First-principles data

Cd2MgSe3 in I-4m2, tetragonal; MACE-MPA-0 (machine-learned potential); volume per atom 29 Å3/atom
BiZnCaF in P-6m2, hexagonal, under 6 GPa; DFT (r2SCAN); volume per atom 27 Å3/atom
Pb2RbI5 in I4/mcm, tetragonal, (110) in-plane biaxial strain of +0.75%; PET-MAD-S 1.6 (machine-learned potential); volume per atom 41 Å3/atom
ordered PbSnSe1.5S0.5 in I4/mmm, tetragonal; r2SCAN+rVV10; volume per atom 27 Å3/atom
Sr6Li2SbAsO12 in R-3, rhombohedral, (11-20) in-plane biaxial strain of -0.8%; DFT (r2SCAN); volume per atom 13 Å3/atom
NaAs in P4/mmm, tetragonal; DFT-PBEsol; volume per atom 20 Å3/atom
BaSrTi2O6 in Amm2; DFT-PBE; volume per atom 13 Å3/atom
RuTaC2 in P-6m2, hexagonal, under 3 GPa; RPBE; volume per atom 11 Å3/atom